Task: estimate the r2SCAN+rVV10 result for vacancy-ordered double perovskite potassium hexachlorotitanate (Fm-3m).
Answer: heat of formation -2.15 eV atom⁻¹
When K2TiCl6 (Fm-3m) is measured, the formation enthalpy is -1747 kJ/mol, or -2.012 eV/atom.